Calculated properties

With r2SCAN+rVV10, we obtain for C13H17NO2Se [P-1, no. 2] a density of states effective mass for electrons of 5.8 m_0, an effective density of states at the conduction band edge at 300 K of 3.5e+20 cm^-3, an energy difference between the first and second conduction bands of 0.09 eV, a valence-band hole effective mass of 11 m_0, a hole DOS effective mass of 6.8 m_0 and an effective density of states for holes at T = 300 K of 4.4e+20 cm^-3. With r2SCAN, we obtain for RaAgO2 [P4/mmm, no. 123] an Ag–O nearest-neighbor distance of 2.15 Å and a Ra–O nearest-neighbor distance of 2.89 Å.